Calculated properties

When the initial uptake of Mo(CO)6 after the inhibitor 1,3-dimethylimidazol-2-ylidene (100 Pa; a full layer wherever it stays) on bare W(110) vs. amorphous Si₃N₄, NH₂ and NH densities 4.3 and 4.3 nm⁻² (partial pressure of the precursor: 10 Pa) is calculated with transition-state theory on rev-vdW-DF2//r2SCAN+rVV10 (no better than guessing on published processes) (remark: this method missed its lab check on sticking probabilities; first steps on ideal surfaces, not a film's selectivity; one patch of a glass that a learned potential made; the slab has a lower form; this approach missed its lab check on selectivity; uptake on W(110) is rough), the log10 of the uptake rate on W(110) over that on Si3N4 (150 °C) is 11.8, the log10 of the uptake rate on W(110) over that on Si3N4 (250 °C) is 9.5 and the log10 of the uptake rate on W(110) over that on Si3N4 (350 °C) is 8.0.